Simulation summary

At the mBJ level, Sr4CuAuAs2 in P4/mmm shows a hole eff. mass (directional harmonic avg.) of 0.139 m_e.

According to PBEsol, KBiSSe in Cm (remark: doubtful) has a hole eff. mass (directional harmonic avg.) of 1.589 m_e.

At the LAK level, Mg2ZnO3 in P21/m shows a hole eff. mass (directional harmonic avg.) of 1.408 m_e.

According to LDA, SbSe2 in C2/m (+2% biaxial strain in the (001) plane) has a hole eff. mass (directional harmonic avg.) of 0.195 m_e.

At the TASK level, NaCuCdS2 in P3m1 (at 4.5 GPa) (remark: doubtful) shows a hole eff. mass (directional harmonic avg.) of 0.473 m_e.

At the PBEsol level, Cd4ZnS5 in I-4m2 shows a hole eff. mass (directional harmonic avg.) of 0.292 m_e, a GH of 19.77 GPa, an aggregate Young's modulus Y (VRH) of 53.82 GPa, a single-crystal elastic constant C11 of 96.92 GPa and a single-crystal elastic constant C12 of 38.64 GPa.

At the TM level, Hf2Sn2S5Se3 in P3m1 shows a hole eff. mass (directional harmonic avg.) of 0.330 m_e.

According to r²SCAN+D3(BJ), GeH3BCl5PPb in P21/m (at 1 GPa) (remark: doubtful) has a hole eff. mass (directional harmonic avg.) of 2.698 m_e.

According to PBEsol, Mg3WN4 in C2/m (+1% biaxial strain in the (001) plane) has a hole eff. mass (directional harmonic avg.) of 0.748 m_e, an elastic strain energy of 0.973 meV/atom and an average in-plane stress (tensile positive) of 1.366 GPa.

According to PBEsol, NaSbV4O12 in P-1 (+2% biaxial strain in the (001) plane) (remark: doubtful) has a hole eff. mass (directional harmonic avg.) of 4.862 m_e.

At the PBEsol level, Cs2SrSnGeTe4 in Cm (on the lattice of Cs2SrSnGeSe4) shows a hole eff. mass (directional harmonic avg.) of 0.408 m_e.

At the TASK level, YCdAsO in P4/nmm shows a hole eff. mass (directional harmonic avg.) of 0.430 m_e.

At the WC level, Li2Ta2SeS3 in P3m1 shows a hole eff. mass (directional harmonic avg.) of 0.623 m_e.

At the SOGGA level, Cu2CaGeSe4 in I-42m shows a hole eff. mass (directional harmonic avg.) of 0.731 m_e.

At the PBEsol level, BaMg2Si2O7 in C2/c (remark: doubtful) shows a hole eff. mass (directional harmonic avg.) of 6.070 m_e.

According to PBEsol, UCdO4 in R-3m has a hole eff. mass (directional harmonic avg.) of 1.302 m_e.

According to r2SCAN, Cd2PbS3 in P-3m1 has a hole eff. mass (directional harmonic avg.) of 0.546 m_e.

According to r²SCAN+D3(BJ), C4H20Cl6Ir2O6 in P-1 (remark: doubtful) has a hole eff. mass (directional harmonic avg.) of 7.844 m_e.

At the LDA level, H8TiN2F6 in P-3m1 (remark: doubtful) shows a hole eff. mass (directional harmonic avg.) of 5.196 m_e.

According to r2SCAN, NaAlSiSe4 in I-4 (remark: doubtful) has a hole eff. mass (directional harmonic avg.) of 1.448 m_e.

According to LDA, cubic PbHfO3 in Pm-3m has a hole eff. mass (directional harmonic avg.) of 0.448 m_e.

According to LDA, AuS2I in C2221 (remark: doubtful: it relaxed to a cell whose proportions differ from the given one's by over 8%) has a hole eff. mass (directional harmonic avg.) of 1.161 m_e.

According to MS2, Ta2MoO8 in Cmm2 has a hole eff. mass (directional harmonic avg.) of 2.382 m_e.

At the vdW-DF-cx level, Cd3Mg3SSe5 in P3m1 shows a hole eff. mass (directional harmonic avg.) of 0.420 m_e.

According to r2SCAN, C4H4N8O2 in P21/c (+2.4% uniaxial strain along [001]) has a hole eff. mass (directional harmonic avg.) of 4.138 m_e.

At the PBEsol level, lapieite (CuNiSbS3) (+0.5% biaxial strain in the (001) plane) (remark: doubtful: the gap is so narrow that the bands may be inverted) shows a hole eff. mass (directional harmonic avg.) of 0.570 m_e.

At the TASK level, LiNaAl2Se4 in I-42m (on the lattice of LiAgAl2Se4) shows a hole eff. mass (directional harmonic avg.) of 1.423 m_e.

At the PBEsol level, chalcopyrite CdSnP2 in I-42d (+1% biaxial strain in the (100) plane) shows a hole eff. mass (directional harmonic avg.) of 0.084 m_e, an elastic strain energy of 1.170 meV/atom and an average in-plane stress (tensile positive) of 0.810 GPa.

According to TASK, AuGaS2 in I-42d has a hole eff. mass (directional harmonic avg.) of 0.428 m_e and a median energy of optical transitions of 6.074 eV.

At the SCAN level, Mg2Al2O5 in P63/mmc shows a hole eff. mass (directional harmonic avg.) of 2.351 m_e and a median energy of optical transitions of 12.22 eV.

According to PBEsol, Rb2I3Br in C2/m (remark: doubtful) has a hole eff. mass (directional harmonic avg.) of 1.370 m_e.

According to r2SCAN, BeMnO2 in I-42d (remark: not the ground state; doubtful) has a hole eff. mass (directional harmonic avg.) of 2.817 m_e.